Cu2ZnSiS3Te (Cm, No. 8), (010) surface plane, 3.8 Å film by HSE06 → computed minimum vertical band gap 2.744 eV